DFT-r2SCAN predicts that Fe20Ge3B6 [Fm-3m] has a D_calc of 7.53 g/cm³, an energy relative to competing phases of 80 meV per atom, a cohesive energy of 5.00 eV per atom and a density of states at the Fermi level of 0.55 per eV per atom.
DFT-r2SCAN predicts that ordered In0.75Al0.25P [P-43m] has a total magnetic moment per atom of 0.00 μB per atom.